DFT results

| crystal | space group | system | method | remark | result |
|---|---|---|---|---|---|
| ScTeI | Pmmn, No. 59 | 2D sheet, 3-layer-thick film | LDA | - | electron affinity 4.74 eV |
| Sc5BiTe4 | Immm | neutral Sc vacancy (site 3 of 3), 30-atom cell, from the pure elements | HSE06 | doubtful: it includes the strain energy of another functional's geometry | defect formation energy -0.48 eV |
| Al7Au2Y3 | R-3m, No. 166 | - | SCAN | doubtful: it includes the strain energy of another functional's geometry | energy of formation -0.74 eV/atom |
| Al2Co2Ti | I4mm, No. 107 | - | PBEsol | without LO-TO splitting | top optical phonon 375 cm-1 |
| ZrTiGe | I4/mmm | (001) surface, 22.3 Å film | r2SCAN | - | density of states within about 0.2 eV of the Fermi level 0.999 states/eV per atom |
| AlW4Ta5 | P4/mmm, No. 123 | (110) facet, 6.9 Å thick film | r2SCAN | - | work function 4.91 eV |
| Hf5Te4 | I4/m | (101) surface, 14.1 Å film | PBEsol | - | surface energy 1.36 J/m2 |
| Al8Rh2Fe | Immm, No. 71 | (001) facet, 5.3 Å thick film | PBEsol | not the ground state | work function 4.39 eV |